Simulation summary

a film of hexagonal YSi2(11-20) on tetragonal SrMoO4(112) was studied in r²SCAN+rVV10, where its shortest distance across equals 2.38 Å and its interface dipole equals 0.18 eV.

Within r²SCAN+rVV10, a film of cubic V3Ge(110) on orthorhombic Si2N2O(110) (remark: this method failed a lab check: work of separation) is found to have a work of separation of 3.13 J/m².

Within HSE06 with r²SCAN's spin-orbit shift, the 2D heterostructure MoSeS/ZrS2 is found to have a computed lower sheet's gap of 1.981 eV and a computed upper sheet's gap of 1.938 eV.

Within r²SCAN+rVV10, a film of SiO2(001) (P41212) on fcc Ni(100) (remark: this method missed its lab check) is found to have a static permittivity of the film along the normal of 3.86.

ZrNi on GaN(000-1) was studied in r²SCAN with HSE06 band edges (remark: this method failed its lab check), where its electron barrier equals 0.13 eV and its hole barrier equals 3.02 eV.

P213 CoSi(110) on I-42d AgGaS2(101) was studied in r²SCAN+rVV10 with HSE06 band edges (remark: this method failed a lab check: a barrier's change between two metals on one substrate), where its electron barrier equals 0.72 eV and its hole barrier equals 1.55 eV.

Pt3Sn(111) on SrO(001) (rock salt structure) was studied in r²SCAN+rVV10, where its spacing equals 2.59 Å.

the Zn0.125Cd0.6875Mg0.1875S–ZnSeTe (Te content 75%) heterointerface, coherently strained to (001)-oriented InP was studied in HSE06 + spin-orbit coupling, where its electron barrier from the first layer into the second equals 0.813 eV, its hole barrier from the first layer into the second equals -1.415 eV, its computed first layer's gap equals 2.465 eV and its computed second layer's gap equals 1.864 eV.

Within r²SCAN+rVV10 with HSE06 band edges, hexagonal Ti2AlC(0001)/rhombohedral Al2O3(0001) (remark: this method failed a lab check: a barrier's change between two metals on one substrate) is found to have an electron barrier of 3.49 eV and a hole barrier of 4.70 eV.

Within HSE06 + spin-orbit coupling, GaN/In0.125Ga0.875N on ZnO(10−10) is found to have an electron barrier from the first layer into the second of -0.275 eV, a computed first layer's gap of 3.047 eV and a computed second layer's gap of 2.746 eV.

the interface between Al0.5Hf0.5O1.07N0.46 and Si was studied in r²SCAN with hybrid band edges (remark: a learned potential made the glass; this method failed its lab check), where its electron barrier equals 1.08 eV and its hole barrier equals 2.577 eV.

Within r²SCAN+rVV10, Fm-3m ScS(100) on P42/mnm IrO2(110) is found to have a work of separation of 3.88 J/m², a shortest distance across of 2.06 Å and a contact potential of -3.11 eV.

the interface between Zr0.9Ga0.1O1.95 and 4H-SiC was studied in r2SCAN (remark: a learned potential made the glass), where its insulator density equals 5.135 g/cm³ and its insulator's optical permittivity equals 4.337.

a film of tetragonal HfSiS(001) on tetragonal Cu2HgGeS4(001) was studied in r²SCAN+rVV10 (remark: this method failed a lab check: work of separation), where its work of separation equals 0.38 J/m².

a film of orthorhombic Ba2ZnBi2(010) on cubic MgS(100) was studied in r²SCAN+rVV10, where its work of separation equals 0.45 J/m², its shortest distance across equals 3.08 Å and its interface dipole equals -0.65 eV.

Within dielectric-dependent PBE0, amorphous La2Ti2O7 on InGaAs2 (remark: a learned potential made the glass; this method failed its lab check) is found to have a computed insulator gap of 5.086 eV.

the NaCl-type LuN(100)/orthorhombic ZnGeN2(010) heterojunction was studied in r²SCAN+rVV10 with HSE06 band edges, where its valence offset (film less substrate) equals 1.42 eV and its conduction offset (film less substrate) equals -0.78 eV.

the InP–ZnSTe (Te content 81.25%) heterointerface, coherently strained to (110)-oriented InP was studied in HSE06 + spin-orbit coupling, where its hole barrier from the first layer into the second equals -0.299 eV, its computed first layer's gap equals 1.384 eV and its computed second layer's gap equals 1.881 eV.

Within r²SCAN+rVV10 with HSE06 band edges, the orthorhombic Sb2S3(100)/cubic SiGe(110) heterojunction is found to have a valence offset (film less substrate) of -1.28 eV and a conduction offset (film less substrate) of -0.50 eV.

a film of tetragonal SrS2(001) on cubic CaTe(100) was studied in r²SCAN+rVV10, where its work of separation equals 0.58 J/m², its shortest distance across equals 2.89 Å and its interface dipole equals 0.46 eV.

Within r²SCAN+rVV10, HfSiO4(100) (zircon structure) covered by Cu(001) is found to have a spacing of 1.77 Å.

VB(101) (CrB structure) covered by Sr(111) was studied in r²SCAN+rVV10, where its work of separation equals 2.10 J/m², its work of adhesion (at most twice the metal's surface energy) equals 0.86 J/m², its contact angle equals 0 degrees and its spacing equals 2.26 Å.

Within r²SCAN+rVV10, Pnma Sr2Sn(001) on Cmc21 ZrGeTe4(010) is found to have a work of separation of 0.93 J/m², a shortest distance across of 2.86 Å and an interface dipole of -2.22 eV.

an Au2Ga contact to InGaAs2(001) was studied in r²SCAN with HSE06 band edges (remark: this method failed its lab check), where its electron barrier equals 0.10 eV and its hole barrier equals 0.42 eV.

a HfSi contact to SiGe(110) was studied in r²SCAN with HSE06 band edges, where its electron barrier equals 0.62 eV and its hole barrier equals 0.41 eV.

Within r²SCAN with HSE06 band edges, a WSi2 contact to SiGe(100) is found to have an electron barrier of 0.67 eV and a hole barrier of 0.36 eV.

Au3Cu on ZnSe(110) was studied in r²SCAN with HSE06 band edges (remark: this method failed its lab check), where its electron barrier equals 1.08 eV and its hole barrier equals 1.21 eV.

Within r²SCAN with HSE06's opening, amorphous SiO2/largely crystalline HfO2 with an oxide layer of 75% La and 25% Tc (remark: a learned potential made the glass) is found to have a computed slab gap of 2.055 eV.

Within r²SCAN+rVV10, a film of monoclinic HfTe3(10-1) on cubic BN(110) (remark: this method failed a lab check: work of separation) is found to have a work of separation of 0.38 J/m².

a film of tetragonal Ni3P(110) on cubic LaTe(100) was studied in r²SCAN+rVV10, where its work of separation equals 1.85 J/m², its shortest distance across equals 2.47 Å and its contact potential equals 2.04 eV.

an In contact to 4H-SiC(0001) was studied in r2SCAN, where its interface energy equals 1.51 J/m².

an Y contact to AlSb(110) was studied in r2SCAN, where its interface energy equals -1.78 J/m².